DFT results

DD-PBE0 on HSE06 geometries run on w-aluminium nitride, pair made of a Mg substitutional on Al and a Mg substitutional on Al (Mg_Al–Mg_Al), charge 0, spin 1, about Cs symmetry, nucleus: Al with 4 N at 1.86 to 1.90 Å, 1.87 Å from the atom with the most spin, mean of 2 alike finished: e²qQ/h of ²⁷Al = 4.57 MHz, atomic spin population (Voronoi partitioning) = -0.004 electrons